Calculated properties

According to r²SCAN+SOC, holes in Ba2Ag2SbP (P-6m2) (remark: The undoped crystal's own electrons and holes change the coefficient by 10 μV/K or more up to 10¹⁸ per cm³ at 300 K, up to 10¹⁹ at 600 K and up to 10²⁰ at 900 K, and the second set's often at heavier doping and lower temperature too. Those values hang on the gap, and on giving electrons and holes the same relaxation time. r2SCAN usually makes a gap too narrow. HSE06 gives these bands a gap of 0.38 eV) has a Seebeck coefficient S at room temperature and doping concentration 1e+18 cm⁻³ of 170 uV/K, a Seebeck coefficient S at room temperature and doping concentration 1e+19 cm⁻³ of 118 uV/K and a Seebeck coefficient S at room temperature and doping concentration 1e+20 cm⁻³ of 57 uV/K.

According to HSE06+SOC, mobile holes (h⁺) in NbSeCl3 (P2/c) has a Seebeck coefficient S at T = 900 K and doping concentration 1e+18 cm⁻³ of 712 uV/K, a Seebeck coefficient S at T = 900 K and doping concentration 1e+19 cm⁻³ of 513 uV/K, a Seebeck coefficient S at T = 900 K and doping concentration 1e+20 cm⁻³ of 316 uV/K and a Seebeck coefficient S at T = 900 K and doping concentration 1e+21 cm⁻³ of 123 uV/K.

At the DFT-r2SCAN level, CsCl-type LiAg (Pm-3m) shows an intraband plasma frequency Ωp of 7.7 eV, a Fermi velocity vF (rms) of 1.14 ×10⁶ m/s, a sum of the spin-up and spin-down DOS at the Fermi energy of 0.27 per eV per atom, an electron-phonon coupling parameter λep of 0.41, a transport electron-phonon coupling constant of 0.41 and a median phonon energy weighted by α_tr²F(ω)/ω of 8.0 meV.

According to DFT-r2SCAN, NaCdAlF6 (Pnma) has a root-mean-square displacement of Na along one axis at 0 K of 0.069 Å, a root-mean-square displacement of Cd along one axis at 0 K of 0.039 Å, a root-mean-square displacement of Al along one axis at 0 K of 0.045 Å and a root-mean-square displacement of F along one axis at 0 K of 0.064 Å.

According to DFT-r2SCAN, Ca4P6N12S (I-43m) has a largest longitudinal piezoelectric stress constant of 1.21 C m⁻², a longitudinal piezoelectric d constant maximised over direction of 9.3 pC/N, a maximum shear piezoelectric coefficient d of 16.1 pC/N, a magnitude of dh of 0.0 pC/N, a maximum g33 over all directions of 82.1 mV m/N and a highest thickness coupling coefficient k_t² of 6.1 %.

At the DFT-r2SCAN level, ZrGeSb (P4/nmm) (remark: without LO-TO splitting) shows a highest optical phonon frequency at Γ of 213 cm^-1.

According to DFT-r2SCAN, WRu3 (P-6m2) (at a temperature of 600 K) has a phonon frequency below which 50% of the heat is carried of 125 cm^-1 and a phonon frequency below which 90% of the heat is carried of 184 cm^-1.

According to DFT-r2SCAN, Sc2VCo3 (R-3m) has a plasma frequency along the a axis of 4.1 eV and an ωp (E ∥ c) of 4.8 eV.

At the DFT-HSE06 level, the Zr 3d5/2 core level of cubic PbZrO3 (Pm-3m) shows a core-level binding energy referenced to the VBM of 177.48 eV.

At the DFT-r2SCAN level, CaAg2V4O12 (P4/nbm) shows a volume of 14 Å³ per atom.

At the HSE06+SOC level, mobile holes (h⁺) in Ba4AgAuO6 (Cmcm) shows a Seebeck coefficient S at T = 600 K and doping concentration 1e+18 cm⁻³ of 643 uV/K, a Seebeck coefficient S at T = 600 K and doping concentration 1e+19 cm⁻³ of 446 uV/K, a Seebeck coefficient S at T = 600 K and doping concentration 1e+20 cm⁻³ of 253 uV/K and a Seebeck coefficient S at T = 600 K and doping concentration 1e+21 cm⁻³ of 99 uV/K.

According to DFT-r2SCAN, LiZn(CO3)(OH) (Pmn21) has a total (electronic + ionic) dielectric constant of 6.